Simulation summary

With ωB97M-V//ωB97X-D3(BJ), we obtain for gaseous NHtBu (name: tert-butylaminyl radical) an energy of the optimised anion relative to the vertically formed anion of -0.10 eV.
Calculations on gaseous Ni(NMe2)2 (name: bis(dimethylamido)nickel) with ωB97M-V//ωB97X-D3(BJ) (remark: a ground state's spin is unsure) yield an energy of the optimised anion relative to the vertically formed anion of -0.05 eV.
Calculations on gaseous Rh(CO)(PF3) (name: carbonyl(trifluorophosphine)rhodium) with ωB97M-V//ωB97X-D3(BJ) yield an energy of the optimised anion relative to the vertically formed anion of -0.61 eV.
Calculations on gaseous W(CO)(NH3) (name: ammine(carbonyl)tungsten) with ωB97M-V//ωB97X-D3(BJ) (remark: spin-contaminated) yield an energy of the optimised anion relative to the vertically formed anion of -0.12 eV.
With ωB97M-V//ωB97X-D3(BJ), we obtain for gaseous ZrCp (name: (cyclopentadienyl)zirconium) (remark: a ground state's spin is unsure; spin-contaminated) an energy of the optimised anion relative to the vertically formed anion of -0.03 eV.
Calculations on gaseous MnI2 (name: manganese diiodide) with ωB97M-V//ωB97X-D3(BJ) yield an energy of the optimised anion relative to the vertically formed anion of -0.02 eV.
Calculations on gaseous MoO2Cl(NH2) (name: amidochlorodioxomolybdenum) with ωB97M-V//ωB97X-D3(BJ) (remark: a structure keeps a stray imaginary mode) yield an energy of the optimised anion relative to the vertically formed anion of -0.97 eV.
With ωB97M-V//ωB97X-D3(BJ), we obtain for gaseous FeO(OH) (name: hydroxooxoiron) (remark: a ground state's spin is unsure) an energy of the optimised anion relative to the vertically formed anion of -0.13 eV.